First-principles data

According to r²SCAN, BaF$_{7}$Sb (No. 14) has an electron mass 18° off the c-axis of 0.89 m_0, an electron m* (∥ b) of 0.92 m_0 and an effective mass of electrons at an angle of 18° to the normal of the (100) plane of 0.94 m_0.